Simulation summary

BEEF-vdW predicts that Nb2Co2SiGe (space group P21/m) (2 + 2 superlattice) (remark: doubtful: it includes the strain energy of another functional's geometry) has a ΔHf of -0.58 eV atom⁻¹.

HISS predicts that trigonal Y₂Ag₂SiGe (space group #164) (2/2 superlattice) has a mean atomic volume of 21.0 Å³/atom.

PET-MAD-S 1.6 (machine-learned potential) predicts that Au2In2Bi (space group P-3m1) has a bulk modulus B of 68 GPa.

HSE06 predicts that tetragonal Y₂ZnMg (space group #123) (remark: doubtful: it includes the strain energy of another functional's geometry) has a ΔHf of -0.27 eV atom⁻¹.

PET-OMat-S (machine-learned potential) gives tetragonal Sc₂Ti₂GaGe (space group #99) (1/1 superlattice) a ΔHf of -0.58 eV atom⁻¹.

PBEsol predicts that rhombohedral Zn₂Ga₂O₅ (space group #160) has a hole effective mass (harmonic mean over directions) of 1.160 m₀.

rev-vdW-DF2 gives a two-dimensional (2D) nanosheet of GaSe (bilayer, 180° twist, Se on top of Se) a calculated Eg (direct) of 1.477 eV.

r2SCAN gives rhombohedral K₂TaNbO₆ (space group #160) (1/1 superlattice) a me* of 0.58 m₀.